First-principles data

When the reaction Ti-O + HCl → Ti-Cl + H-O of one molecule with one Ti-O bond in amorphous TiO2 network (at one 1.92 Å bond picked for a low transition state, with the attacked Ti bonded to 5 O, and the leaving O to 3 Ti at angles of 101° and 131° to the bond) is calculated with PBE0-D3(BJ) on r2SCAN+rVV10 geometries (remark: barely checked against measurements; a learned potential made the glass; probably about 0.2 eV too low, to judge by coupled cluster on molecules; the search is unsure in glasses with a metal; the attacked bond doesn't fully break), the reaction barrier measured from the free molecule and the empty glass is 0.30 eV.

When the etch step (*O)SiF3 + HF(g) + NH3(g) → *OH + NH3(g) + SiF4(g) (HF breaking the last Si-O back bond, with NH3 as the proton's relay; once the site has reacted with 2 HF) on amorphous SiO2 with 4.1 F per nm² (at the Si that starts bonded to F at 1.56, F at 1.57, F at 1.57 and O at 1.60 Å, whose 1.60 Å bond breaks, 1.45 nm² cell) is calculated with rev-vdW-DF2//r2SCAN+rVV10 (remark: r2SCAN+rVV10 missed its lab check on barriers; a barrierless path may exist; a higher saddle may lie on the way; one patch of a glass that a learned potential made; one site of one small amorphous model; the saddle covers only a later part of the step; the surface is metastable, as it has a lower form), the ΔE‡ measured from the separated reactants is -0.70 eV.

When the reaction Hf-O + H2 → Hf-H + H-O of one molecule with one Hf-O bond in amorphous Hf2Si2O5N2 (mean over 3 typical bonds) is calculated with r2SCAN+rVV10 (remark: barely checked against measurements; a learned potential made the glass; probably about 0.2 eV too low, to judge by coupled cluster on molecules; the search is unsure in glasses with a metal; at some sites the attacked bond doesn't fully break), the reaction barrier measured from the free molecule and the empty glass is 2.03 eV.

We ran HSE06-D3(BJ)//r2SCAN+rVV10 on the etch step (*Ge)2(*GeH)Ge(OH) + HCl(g) → (*Ge)2GeCl(OH) + *GeH2 (HCl breaking the Ge-Ge dimer bond) on (OH + H)/Ge(100)-(2×1) (one pair on each dimer, every OH on the same side of the row) (at the Ge that starts bonded to O at 1.80, Ge at 2.44, Ge at 2.45 and Ge at 2.51 Å, whose 2.51 Å bond breaks, 1.28 nm² cell) (remark: r2SCAN+rVV10 missed its lab check on barriers; a higher saddle may lie on the way; a lower path may exist) and found that its ΔE‡ measured from the separated reactants is 1.02 eV and its backward activation energy Ea,b is 1.69 eV.

We ran r2SCAN on r2SCAN+rVV10 geometries on the reaction Ti-O + NH3 → Ti-NH2 + H-O of one molecule with one Ti-O bond in amorphous SrTiO3 network (at one 1.92 Å bond picked as typical, with the attacked Ti bonded to 5 O, and the leaving O to 3 Ti and 2 Sr at angles of 84°, 92°, 102° and 114° to the bond) (remark: barely checked against measurements; a learned potential made the glass; other bonds change too; probably about 0.2 eV too low, to judge by coupled cluster on molecules; the search is unsure in glasses with a metal; the attacked bond doesn't fully break) and found that its reaction barrier measured from the free molecule and the empty glass is 2.34 eV.

We ran PBE0-D3(BJ) on r2SCAN+rVV10 geometries on the reaction Si-CH3 + H2S → Si-SH + CH4 of one molecule with one Si-CH3 bond in hydrogenated amorphous silicon carbide (a-SiC:H, 42 at.% H, Si40C44H60 cell) (lowest found in a search over such bonds) (remark: barely checked against measurements; the glass is a bond-switching model; probably about 0.2 eV too low, to judge by coupled cluster on molecules) and found that its reaction barrier measured from the free molecule and the empty glass is 1.83 eV.

When the reaction Si-N + CH3OH → Si-OCH3 + H-N of one molecule with one Si-N bond in Si40O40N18C10H14 model of amorphous SiOCN with 11 at.% hydrogen (at one 1.78 Å bond picked as typical, with the attacked Si bonded to 1 O, 2 N and 1 C, and the leaving N to 3 Si at angles of 109° and 126° to the bond) is calculated with r2SCAN on r2SCAN+rVV10 geometries (remark: barely checked against measurements; the glass is a bond-switching model; probably about 0.2 eV too low, to judge by coupled cluster on molecules; the attacked bond doesn't fully break; a higher saddle may lie on the way), the reaction barrier measured from the free molecule and the empty glass is 2.48 eV and the activation barrier ΔE‡ referenced to the molecule's most stable precursor state at the bond is 2.31 eV.

We ran r2SCAN on r2SCAN+rVV10 geometries on the reaction Hf-O + H2 → Hf-H + H-O of one molecule with one Hf-O bond in amorphous HfAl2O5 network (at one 2.11 Å bond picked as typical, with the attacked Hf bonded to 8 O, and the leaving O to 2 Al and 1 Hf at angles of 106° and 113° to the bond) (remark: barely checked against measurements; a learned potential made the glass; other bonds change too; probably about 0.2 eV too low, to judge by coupled cluster on molecules; the search is unsure in glasses with a metal; the attacked bond doesn't fully break) and found that its reaction barrier measured from the free molecule and the empty glass is 2.49 eV and its activation barrier ΔE‡ referenced to the molecule's most stable precursor state at the bond is 0.97 eV.

When the reaction Si-O + H2 → Si-H + H-O of one molecule with one Si-O bond in amorphous La2Si2O7 network (at one 1.63 Å bond picked as typical, with the attacked Si bonded to 4 O, and the leaving O to 1 Si and 2 La at angles of 103° and 134° to the bond) is calculated with rev-vdW-DF2 on r2SCAN+rVV10 geometries (remark: barely checked against measurements; a learned potential made the glass; other bonds change too; probably about 0.2 eV too low, to judge by coupled cluster on molecules; the search is unsure in glasses with a metal; the highest of 2 saddles), the reaction barrier measured from the free molecule and the empty glass is 2.53 eV.

We ran r2SCAN+rVV10 on the reaction Zr-O + CH3OH → Zr-OCH3 + H-O of one molecule with one Zr-O bond in amorphous ZrO2 network (at one 2.18 Å bond picked for a low product, with the attacked Zr bonded to 6 O, and the leaving O to 4 Zr at angles of 100°, 103° and 106° to the bond) (remark: barely checked against measurements; a learned potential made the glass; other bonds change too; probably about 0.2 eV too low, to judge by coupled cluster on molecules; the search is unsure in glasses with a metal; the attacked bond doesn't fully break) and found that its reaction barrier measured from the free molecule and the empty glass is 1.70 eV and its activation barrier ΔE‡ referenced to the molecule's most stable precursor state at the bond is 1.43 eV.

When the reaction Si-N + HCl → Si-Cl + H-N of one molecule with one Si-N bond in amorphous Si2N2O (at one 1.76 Å bond picked as typical, with the attacked Si bonded to 1 O and 3 N, and the leaving N to 3 Si at angles of 134° and 139° to the bond) is calculated with PBE0-D3(BJ) on r2SCAN+rVV10 geometries (remark: barely checked against measurements; a learned potential made the glass; probably about 0.2 eV too low, to judge by coupled cluster on molecules), the reaction barrier measured from the free molecule and the empty glass is 2.80 eV and the activation barrier ΔE‡ referenced to the molecule's most stable precursor state at the bond is 0.60 eV.

We ran r2SCAN+rVV10 on the reaction Mg-O + NH3 → Mg-NH2 + H-O of one molecule with one Mg-O bond in amorphous CaMgSi2O6 network (at one 1.99 Å bond picked as typical, with the attacked Mg bonded to 5 O, and the leaving O to 1 Si, 1 Mg and 1 Ca at angles of 101° and 114° to the bond) (remark: barely checked against measurements; a learned potential made the glass; other bonds change too; probably about 0.2 eV too low, to judge by coupled cluster on molecules; the search is unsure in glasses with a metal; the product is barely a minimum) and found that its reaction barrier measured from the free molecule and the empty glass is 1.84 eV.